Simulation summary

Compound, Space group, Case, Method, Result
MgPbZnS3, Imm2, at 6 GPa, PBE0@PBE, computed E_gap 1.65 eV
SrHfO3, P4/mbm, -, PBEsol, V/N 13.5 Å³/atom